DFT results

Task: estimate the r²SCAN + SOC result for inverse Heusler Fe2RhGe.
Answer: orbital moments (spins along a, Rh) 0.015 μB